bond-order (force field) predicts that Cd₂SeTe (R3m, rhombohedral) (ε_[0001] = -2%, uniaxial) has a volume of 30.3 Å³ per atom.
DFT (PBEsol) predicts that FeNi₄ (Immm, orthorhombic) (biaxially strained by -1.5% in the (100) plane) has a volume of 10.3 Å³ per atom.
PET-MAD-S 1.6 (machine-learned potential) predicts that AuIr₄PdZn₆ (I4/mmm, tetragonal) (ε_[001] = -1%, uniaxial) has a volume of 13.9 Å³ per atom.
rVV10 predicts that Hg₂PbTe₄Zn (Pmm2, orthorhombic) has a volume of 37.6 Å³ per atom.
CHGNet 0.3.0 (machine-learned potential) predicts that AlB₄Hf (P6/mmm, hexagonal) (periodic 1/1 multilayer) has a volume of 9.3 Å³ per atom.
DFT-LDA gives Al₂LiTi₃ (Cmmm, orthorhombic) a volume of 15.2 Å³ per atom.
DFT (PBEsol) predicts that GeSiTi₂ (Pmma, orthorhombic) has a volume of 16.9 Å³ per atom.
r2SCAN meta-GGA predicts that GeLa₂Zn (Fm3̄m, cubic) has a volume of 26.3 Å³ per atom.
PET-OMat-S (machine-learned potential) gives hexagonal Pd2Ge (P-62m) (-3% biaxial strain in the (0001) plane) a volume of 15.4 Å³ per atom.
PET-OMat-S (machine-learned potential) gives AuGa₄Ru₂ (I4/mmm, tetragonal) a volume of 16.4 Å³ per atom.
DFT (PBEsol) predicts that Cl₄CsRb₂Tl (I4/mmm, tetragonal) has a volume of 35.7 Å³ per atom.
rVV10 predicts that BiP₄Sb₃Te₄ (P1, triclinic) has a volume of 32.3 Å³ per atom.